First-principles data

CoSeS (001) (#198), 5.6 Å film by PBEsol+SOC → IP 4.89 eV